DFT results

Task: estimate the HSE result for Al₂CTe (#122).
Answer: computed minimum direct energy gap 1.37 eV, density 4.34 g/cc and energy relative to the most stable decomposition products 90 meV per atom